Simulation summary

Task: estimate the HSE06 ΔSCF on r2SCAN+rVV10 geometries result for a Si atom (bonded to 3 H and N; one of 2 alike) of intact adsorbed trisilylamine on hydroxylated (-111) surface of monoclinic ZrO2 with 4.5 bridging OH groups per nm² (areal coverage of 0.75 per square nanometer) (remark: not checked against measurements).
Answer: shift in Si 2p3/2 binding energy from that of Si bonded to 3 H and N in SiH3(NSi2H6) vapor -1.58 eV

Task: estimate the r2SCAN ΔSCF on r2SCAN+rVV10 geometries result for a Si atom (in C3H9Si; bonded to 3 C, and to O of the surface) of the adsorbed product of the step O-H* + SiMe3(NMe2) → O-SiMe3* + HNMe2 on hydroxylated wurtzite ZnO(10-10) bearing terminal OH, bridging OH and H2O at 3.0, 3.0 and 3.0 per nm² respectively (areal coverage of 0.75 per square nanometer) (remark: not checked against measurements; the product may have lower forms).
Answer: Si 2p3/2 BE shift relative to gas-phase TMSDMA (Si bonded to N and 3 C) -0.81 eV, Si 2p3/2 initial-state CLS relative to the Si bonded to N and 3 C in the free SiMe3(NMe2) molecule 0.02 eV and silicon 2p3/2 shift, final-state (screening) part, relative to Si bonded to N and 3 C in gaseous dimethylaminotrimethylsilane -0.83 eV

Q: What does PBEsol ΔSCF on r2SCAN+rVV10 geometries give for a Si atom (in C4H12NSi; bonded to N and 2 C, and to O of the surface) of reacted SiMe2(NMe2)2 (split into C4H12NSi (on Ga and O) and C2H6N (on Ga)) on clean β-Ga2O3(010) surface (areal coverage of 0.73 per square nanometer) (remark: not checked against measurements; the surface is metastable, as it has a lower form; other products may be lower)?
A: The Si 2p3/2 core-level shift (CLS) referenced to Si with 2 N and 2 C bonded neighbours in an isolated SiMe2(NMe2)2 molecule is 1.65 eV.

Task: estimate the all-electron r2SCAN ΔSCF on r2SCAN+rVV10 geometries result for a Si atom (bonded to 3 H and Si; one of 2 alike) of gaseous disilane (Si2H6) (isolated, in vacuum).
Answer: Si 2p3/2 CLS relative to Si coordinated to 4 H in an isolated SiH4 molecule -0.51 eV

Q: What does HSE06 ΔSCF on r2SCAN+rVV10 geometries give for a Si atom (in a molecule with no bond to the surface; bonded to 3 O and C) of intact adsorbed (3-aminopropyl)triethoxysilane on α-cristobalite SiO2(101) with 2.4 OSiMe3 and 2.4 OH per nm² (coverage 0.61 per nm²) (remark: not checked against measurements; one of several forms of this termination)?
A: The core-level Si 2p3/2 binding-energy shift (relative to Si bonded to 3 O and C in gaseous APTES) is -0.34 eV.

Q: What does r2SCAN ΔSCF on r2SCAN+rVV10 geometries give for a Si atom (bonded to 3 H and Si; 2.7 Å above the adsorbate-free surface's top heavy atom) of intact adsorbed Si2H6 on fluorinated monoclinic HfO2(001), with 7.6 bridging F per nm² (coverage 0.95 per nm²) (remark: not checked against measurements; one of several forms of this termination; the surface is metastable, as it has a lower form)?
A: The Si 2p3/2 binding energy shift relative to Si bonded to 3 H and Si in gas-phase Si2H6 is -0.55 eV, the Si 2p3/2 BE shift due to initial-state effects (ref. Si bound to 3 H and Si in Si2H6 vapour) is 0.44 eV and the Si 2p3/2 BE shift due to final-state effects (ref. Si bound to 3 H and Si in Si2H6 vapour) is -0.99 eV.

Task: estimate the PBEsol ΔSCF on r2SCAN+rVV10 geometries result for a Si atom (in ClH2Si; bonded to 2 H and Cl, and to 3 Ta of the surface) of the adsorbed product of the step SiH2Cl2 → SiH2Cl* + Cl* on bare (110)-oriented tantalum surface (areal coverage of 0.81 per square nanometer) (remark: not checked against measurements; the product may have lower forms).
Answer: EB(Si 2p3/2) + Φ(adsorbate-free surface) − EB(Si 2p3/2, Si bonded to 2 H and 2 Cl in SiH2Cl2 gas) -3.69 eV

Q: What does RPBE ΔSCF on r2SCAN+rVV10 geometries give for a Si atom (in Cl3Si; bonded to 3 Cl, and to Pt of the surface) of reacted Si2Cl6 (split into Cl3Si (on Pt), Cl2Si (on Pt) and Cl (on Pt)) on bare (111)-oriented platinum surface (areal coverage of 0.94 per square nanometer) (remark: not checked against measurements; other products may be lower)?
A: The Si 2p3/2 binding energy shift with respect to Si bound to 3 Cl and another Si in gaseous Si2Cl6 (adsorbate-free surface's work function added) is -2.04 eV.

Task: estimate the RPBE ΔSCF on r2SCAN+rVV10 geometries result for a Si atom (bonded to H, and to 2 Si and 2 Ti of the surface) of intact adsorbed SiH3 on pristine (001) facet of C54-type TiSi2 (areal coverage of 0.64 per square nanometer) (remark: not checked against measurements; the thin slab distorts; the surface is metastable, as it has a lower form).
Answer: shift in Si 2p3/2 core ionisation energy (binding energy plus adsorbate-free surface work function) relative to silicon attached to 4 H in SiH4 gas -3.40 eV

Q: What does r2SCAN ΔSCF on r2SCAN+rVV10 geometries give for a Si atom (bonded to 4 F, and to O of the surface) of intact adsorbed SiF4 on hydroxylated anatase TiO2(001) surface (4.7 terminal OH/nm²) (areal coverage of 0.78 per square nanometer) (remark: not checked against measurements; the real surface's full reconstruction is left out)?
A: The Si 2p3/2 CLS relative to Si coordinated to 4 F in an isolated SiF4 molecule is -2.51 eV, the Si 2p3/2 BE shift, initial-state part (reference: Si bonded to 4 F in gas-phase SiF4) is -0.37 eV and the final-state effect on the Si 2p3/2 core-electron binding energy shift from Si bonded to 4 F in gaseous SiF4 is -2.14 eV.

Task: estimate the r2SCAN ΔSCF on r2SCAN+rVV10 geometries result for a Si atom (in SiH3; bonded to 3 H, and to 2 Ti of the surface) of the adsorbed product of the step SiH3(NiPr2) → SiH3* + NiPr2* on bare TiN(100) (coverage 0.86 per nm²) (remark: not checked against measurements; the product may have lower forms).
Answer: vacuum-referenced Si 2p3/2 BE shift (adsorbate-free substrate's work function added) from the gas-phase SiH3(NiPr2) value for Si with bonds to 3 H and N -3.85 eV, initial-state part of the Si 2p3/2 shift (relative to Si bonded to 3 H and N in gaseous SiH3(NiPr2), after adding the adsorbate-free surface's work function) -1.18 eV and final-state (screening) part of the Si 2p3/2 shift (relative to Si bonded to 3 H and N in gaseous SiH3(NiPr2), after adding the adsorbate-free surface's work function) -2.67 eV

Task: estimate the r2SCAN ΔSCF on r2SCAN+rVV10 geometries result for a Si atom (in a molecule with no bond to the surface; bonded to 2 N and 2 C) of intact adsorbed SiMe2(NMe2)2 on a-Si3N4 surface at coverages of 4.3 nm⁻² for NH2 and 4.3 nm⁻² for NH (areal coverage of 0.86 per square nanometer) (remark: not checked against measurements; one small patch, and a learned potential made the glass; the surface is metastable, as it has a lower form).
Answer: Si 2p3/2 core-level shift (CLS) referenced to Si with 2 N and 2 C bonded neighbours in an isolated SiMe2(NMe2)2 molecule -0.57 eV, initial-state part of the Si 2p3/2 shift (relative to Si bonded to 2 N and 2 C in gaseous SiMe2(NMe2)2) 0.26 eV and final-state (screening) part of the Si 2p3/2 shift (relative to Si bonded to 2 N and 2 C in gaseous SiMe2(NMe2)2) -0.83 eV

Task: estimate the PBEsol ΔSCF on r2SCAN+rVV10 geometries result for a Si atom (in SiH3; bonded to 3 H, and to O of the surface) of the adsorbed product of the step O-H* + SiH3(NiPr2) → O-SiH3* + HNiPr2 on hydroxylated bixbyite Y2O3(111), with 3.1 bridging OH per nm² (coverage 0.52 per nm²) (remark: not checked against measurements; the product may have lower forms).
Answer: shift in Si 2p3/2 binding energy from that of Si bonded to 3 H and N in SiH3(NiPr2) vapor -0.90 eV

Task: estimate the PBEsol ΔSCF on r2SCAN+rVV10 geometries result for a Si atom (in Cl3Si; bonded to 3 Cl, and to As of the surface) of the adsorbed product of the step Si2Cl6 → SiCl3* + SiCl3* (SiCl3 = trichlorosilyl) on bare GaAs(110) (coverage 0.74 per nm²) (remark: not checked against measurements; the product may have lower forms).
Answer: Si 2p3/2 binding energy shift relative to Si bonded to 3 Cl and Si in gas-phase Si2Cl6 -1.47 eV

Task: estimate the r2SCAN ΔSCF on r2SCAN+rVV10 geometries result for a Si atom (bonded to F and 3 C) of intact adsorbed SiMe3F on bare Mo(110) (coverage 0.89 per nm²) (remark: not checked against measurements; at best metastable, as a reacted form is lower; the hole is probably overscreened in this small cell).
Answer: core-level Si 2p3/2 binding-energy shift (relative to Si bonded to F and 3 C in gaseous SiMe3F, after adding the adsorbate-free surface's work function) -0.40 eV and final-state (screening) part of the Si 2p3/2 shift (relative to Si bonded to F and 3 C in gaseous SiMe3F, after adding the adsorbate-free surface's work function) -1.77 eV

Q: What does RPBE ΔSCF on r2SCAN+rVV10 geometries give for a Si atom (in SiH; bonded to H, and to 3 Ir of the surface) of the adsorbed product of the step SiH3* → SiH2* + H* (earlier: SiH4 dissociates at its bond to H) on bare (111)-oriented iridium surface (areal coverage of 0.98 per square nanometer) (remark: not checked against measurements; one H had left the Si atom beforehand, which the equation doesn't show; the product may have lower forms)?
A: The shift in Si 2p3/2 core ionisation energy (binding energy plus adsorbate-free surface work function) relative to silicon attached to 4 H in SiH4 gas is -2.11 eV.

Task: estimate the r2SCAN ΔSCF on r2SCAN+rVV10 geometries result for a Si atom (in C4H12NSi; bonded to 2 H and N, and to Si of the surface) of the adsorbed product of the step Si-H* + SiH2(NEt2)2 → Si-SiH2(NEt2)* + HNEt2 on Si0.5Ge0.5(100)(2×1) surface with one hydrogen atom bonded to each end of every dimer (areal coverage of 0.82 per square nanometer) (remark: not checked against measurements; one random arrangement of the alloy; the product may have lower forms).
Answer: ΔEB Si 2p3/2 relative to SiH2(NEt2)2 in the gas phase, Si with 2 H and 2 N neighbours -1.24 eV, initial-state part of the Si 2p3/2 shift (relative to Si bonded to 2 H and 2 N in gaseous SiH2(NEt2)2) 0.68 eV and final-state (screening) part of the Si 2p3/2 shift (relative to Si bonded to 2 H and 2 N in gaseous SiH2(NEt2)2) -1.92 eV

Task: estimate the r2SCAN ΔSCF on r2SCAN+rVV10 geometries result for a Si atom (bonded to 2 H and 2 I) of intact adsorbed SiH2I2 on clean GaN(10-10) slab (areal coverage of 1.01 per square nanometer) (remark: not checked against measurements; at best metastable, as a reacted form is lower; less sure, as electrons probably drifted into a level that the hole pulls down).
Answer: chemical shift of the silicon 2p3/2 binding energy relative to Si with 2 H and 2 I neighbours in SiH2I2 vapour -0.49 eV and electronic relaxation component of the Si 2p3/2 core-electron binding energy (CEBE) shift from Si coordinated by 2 H and 2 I in gas-phase SiH2I2 -1.53 eV

Q: What does PBEsol ΔSCF on r2SCAN+rVV10 geometries give for a Si atom (bonded to 3 H and N) of intact adsorbed SiH3(NiPr2) on clean AlN(10-10) slab (areal coverage of 1.08 per square nanometer) (remark: not checked against measurements; at best metastable, as a reacted form is lower)?
A: The shift in Si 2p3/2 binding energy from that of Si bonded to 3 H and N in SiH3(NiPr2) vapor is 0.38 eV.

Task: estimate the r2SCAN ΔSCF on r2SCAN+rVV10 geometries result for a Si atom (in C4H13N2Si; bonded to H and 2 N, and to O of the surface) of the adsorbed product of the step O-H* + SiH(NMe2)3 → O-SiH(NMe2)2* + HNMe2 on OH/H-terminated Ge(100)-(2×1) (one of each per dimer, all OH on the same side of the dimer row) (areal coverage of 0.78 per square nanometer) (remark: not checked against measurements; the product may have lower forms).
Answer: Si 2p3/2 core-electron binding-energy shift relative to Si with H and 3 N neighbours in gas-phase SiH(NMe2)3 -0.42 eV, initial-state part of the Si 2p3/2 shift (relative to Si bonded to H and 3 N in gaseous SiH(NMe2)3) 0.92 eV and final-state (screening) part of the Si 2p3/2 shift (relative to Si bonded to H and 3 N in gaseous SiH(NMe2)3) -1.34 eV

Q: What does RPBE ΔSCF on r2SCAN+rVV10 geometries give for a Si atom (in SiH; bonded to H, and to 3 W of the surface) of the adsorbed product of the step SiH3(NiPr2) → SiH3* + NiPr2* on bare (110)-oriented tungsten surface (areal coverage of 0.88 per square nanometer) (remark: not checked against measurements; the product may have lower forms)?
A: The vacuum-referenced Si 2p3/2 BE shift (adsorbate-free substrate's work function added) from the gas-phase SiH3(NiPr2) value for Si with bonds to 3 H and N is -1.89 eV.

Q: What does PBEsol ΔSCF on r2SCAN+rVV10 geometries give for a Si atom (in a molecule with no bond to the surface; bonded to H and 3 N) of intact adsorbed SiH(NMe2)3 on hydroxylated α-Al2O3(0001), with 15.3 bridging OH per nm² (coverage 0.73 per nm²) (remark: not checked against measurements)?
A: The Si 2p3/2 core-electron binding-energy shift relative to Si with H and 3 N neighbours in gas-phase SiH(NMe2)3 is -0.81 eV.